Computed values

Compound	Symmetry	Case	Method	Remark	Result
Bi3AuNi	P21/m	+4.5% shear strain between [010] and [001]	r²SCAN	-	average nearest-neighbour interatomic distance 2.736 Å; minimum distance from Ni to its nearest neighbors 2.600 Å; first-shell Ni bond distance (max.) 2.861 Å
InCd2KTe4	I-42m	-	LDA	-	effective mass of electrons 0.08 mₑ
ZnMg2O3	Immm	+2.4% shear strain between [010] and [100]	LDA	-	calculated bandgap 2.9 eV
BiGa2Rh4Ta4Sb	I-4	-	PET-MAD-S 1.6 (machine-learned potential)	-	bulk elastic modulus 175 GPa
Al3Cu3Ir2	P-62m	-	SevenNet-l3i5 (machine-learned potential)	-	formation enthalpy -0.4 eV per atom
AlIn2BN4	I-4	+1% uniaxial strain along [110]	PET-OMat-S (machine-learned potential)	-	strain energy 0.949 meV per atom; σ (uniaxial, tension positive) 2.566 GPa
Sn4CoMnCr6	I4mm	-	r²SCAN	doubtful	calculated bandgap 0.0 eV
VP (vanadium phosphide)	P-6m2	-	r²SCAN	-	N(E) within ~0.4 eV of E_F 0.444 states/eV per atom; ħω_p (directional average) 2.313 eV; basal-plane Drude plasma energy ħω_p 2.043 eV; ħω_p,c 2.774 eV; direction-averaged ρλ 30.97 10⁻¹⁶ Ω m²; basal-plane ρλ 36.31 10⁻¹⁶ Ω m²
CuLiNaPS4	I-4	-	r²SCAN	-	effective mass of electrons 1.40 mₑ
RuMn2Ti3	P4/mmm	-	GGA-PBEsol	-	atomic volume 13 Å3/atom
ordered Al0.5Ga1.5SiO5	Pnn2	-	GGA-PBEsol	-	bulk elastic modulus 141 GPa
NaK2H2F	Cm	-1.2% biaxial strain in the (001) plane	r²SCAN	-	first-shell K bond distance (max.) 2.804 Å; out-of-plane strain ε_⊥ for the (001) orientation 0.744 %
HfTi2Sb	P4/mmm	on the lattice of Ti2NbSb	rSCAN	-	calculated bandgap 0.0 eV
GaMnGe	Fmmm	-	r²SCAN	-	atomic volume 16 Å3/atom
InLaSi	P63/mmc	-	GGA-PBEsol	without LO-TO splitting	ω_max(Γ) 315 cm-1
Fe3GaAl2	P4/mmm	-3.6% biaxial strain in the (001) plane	HSE	doubtful: the cell isn't fully relaxed	atomic volume 12 Å3/atom
Co2IrNi	F222	-	GGA-PBEsol	doubtful: it relaxed to a cell whose proportions differ from the given one's by over 8%	N(E) within ~0.4 eV of E_F 1.467 states/eV per atom; spin polarization around the Fermi energy -15.06 %; maximum zone-centre vibrational frequency of the computational cell 274.8 cm-1; highest spin magnetic moment among all atomic sites 1.523 μ_B; energy relative to the composition-weighted average of IrCo and NiCo in their I41/amd forms 44.29 meV per atom
YPO2F2	P-4m2	-	r²SCAN	-	reflectivity at 589 nm 33.71 %; RI at 589 nm 3.550; k at 589 nm 0.848; RI at 193 nm 2.069; k at 193 nm 0.504
ZnYBa	P4/mmm	-	GGA-PBEsol	-	bulk elastic modulus 30 GPa
PtPdK4H4	Cmmm	-	r²SCAN	-	ρ 3.741 g/cm³; average nearest-neighbour interatomic distance 2.121 Å; lattice constant a 5.804 Å; unit-cell edge length b 12.17 Å; lattice constant c 5.804 Å; K-site bond length averaged over the 5 nearest neighbours 2.879 Å
Al4Sn	I4/m	-	mBEEF	-	atomic volume 18 Å3/atom
Ga2AgGe5	Fmmm	-	HSE	doubtful: it relaxed to a cell whose proportions differ from the given one's by over 8%	atomic volume 19 Å3/atom
VInCaF6	P312	-	HSEsol	-	Debye temperature Θ_D from the average sound velocity 221.8 K
ordered Sc0.5In0.5N	Pmm2	-	PET-OMat-S (machine-learned potential)	-	arithmetic mean of the Voigt and Reuss shear moduli 104.0 GPa; polycrystalline Young's modulus (Hill) 260.8 GPa; Poisson's ratio (Hill) 0.254; isotropic aggregate V_P 7.051 km s⁻¹; v_t (polycrystal) 4.049 km s⁻¹; Debye temperature Θ_D from the average sound velocity 580.2 K
InCuAu2	I4/mmm	-	HSE	-	atomic volume 17 Å3/atom
ordered Si0.5Ge0.5	Pmma	-	r²SCAN	-	ρ 3.920 g/cm³; average nearest-neighbour interatomic distance 2.385 Å; lattice constant a 3.921 Å; unit-cell edge length b 3.926 Å; lattice constant c 5.544 Å; minimum Si–neighbor distance d_min 2.368 Å
B8P5Sb3	Pm	-	PET-OMAD-S (machine-learned potential)	without LO-TO splitting	ω_max(Γ) 789 cm-1
SnPb	R-3m	-	GGA-PBEsol	-	N(E) within ~0.2 eV of E_F 0.181 states/eV per atom
ordered Mg0.5Cd0.5PtIn	P-4m2	+2% biaxial strain in the (001) plane	PET-OMAD-S (machine-learned potential)	-	minimum optical phonon frequency ω_min at the Γ point (imaginary modes negative) 64.89 cm-1
Sr2AsCl	R-3m	+1% biaxial strain in the (0001) plane	r²SCAN	-	out-of-plane strain ε_⊥ for the (0001) orientation -0.913 %
CuAgCaSi2	I-4m2	at 4.5 GPa	HISS	without LO-TO splitting	ω_max(Γ) 485 cm-1
InPt6Sc	P4/mmm	-	WC	-	calculated bandgap 0.0 eV